DFT results

When GaCoFeV (space group #131) is calculated with GGA-PBEsol, the density of states within about 0.4 eV of the Fermi energy is 0.781 states/eV per atom, the spin polarization near the Fermi level is 32.12 % and the largest local magnetic moment (spin contribution) is 0.755 Bohr magnetons.